Computed values

tetragonal Li2SrF4 (I422, #97)
functional: HSE06
calculated least direct gap: 9.31 eV

Mn6Co4Al5 (I4/mmm)
functional: r²SCAN
remark: the magnetic order is undecided
largest atomic moment: 3.79 μB
magnetisation: 0.00 T
size of the spin polarisation at Fermi level: 0.0 %

tetragonal SrZn(CO3)2 (P-4n2, #118)
functional: r²SCAN
remark: without LO-TO splitting
highest zone-center phonon: 1637 cm-1

tetragonal KFeS2 (I-4m2, #119)
functional: r²SCAN
density: 2.94 g/cm³
cohesive energy: 3.83 eV/atom
experiment: KFeS2 (C2/c): density = 2.663 g/cm³ (pore-free reference density)

tetragonal Mn2Ni2CuGa (I4mm, #107)
functional: r²SCAN
formation energy: -0.26 eV/atom

cubic Mn2VAl (Fm-3m, #225)
functional: r²SCAN
formation energy: -0.36 eV/atom

rhombohedral Cs3MoO3F3 (R3, #146)
functional: r²SCAN
density: 4.62 g/cm³
energy above competing phases: -22 meV/atom
cohesive energy: 4.55 eV/atom

hexagonal Mn3Co2Si3 (P6_3/mcm, #193)
functional: r²SCAN
formation energy: -0.38 eV/atom

wurtzite MnO
functional: r2SCAN+U
density: 4.43 g/cm³
energy above competing phases: -101 meV/atom
experiment: MnO (manganosite, Fm-3m): density = 5.4 g/cm³

trigonal Ag6Mo2O7IF3 (P3m1, #156)
functional: HSE06
calculated least direct gap: 3.45 eV

orthorhombic Li2MgF4 (Imma, #74)
functional: HSE06
calculated band gap: 9.84 eV

trigonal Ti3V2Fe4Sn3 (P-3m1, #164)
functional: r²SCAN
calculated band gap: 0.00 eV

Fe3In2F15 (P4/mmm)
functional: r2SCAN+U
density: 3.59 g/cm³
energy above competing phases: 47 meV/atom

tetragonal Mn4Ru2TlTe2 (P4/nmm, #129)
functional: r²SCAN
formation energy: -0.26 eV/atom

tetragonal RaSrB2O5 (P4/nbm, #125)
functional: r²SCAN
density: 5.85 g/cm³
energy above competing phases: 60 meV/atom
cohesive energy: 6.22 eV/atom

CsLi2Cl3 (Immm)
functional: HSE06
calculated least direct gap: 6.74 eV